When an α-In2Se3-type monolayer of Ga2O3 (uniform polarization reversal at fixed lattice, starting with the fourfold metal below and sixfold above, s is the path length over all atoms) is calculated with r2SCAN+rVV10 (remark: not checked against measurements), the E(s) − E(0) at s = 0.26 Å is 10.8 meV per 5-atom cell, the E(s) − E(0) at s = 0.52 Å is 34.9 meV per 5-atom cell, the E(s) − E(0) at s = 0.79 Å is 60.9 meV per 5-atom cell, the E(s) − E(0) at s = 1.06 Å is 79.7 meV per 5-atom cell, the E(s) − E(0) at s = 1.32 Å is 83.7 meV per 5-atom cell and the E(s) − E(0) at s = 1.62 Å is 81.6 meV per 5-atom cell.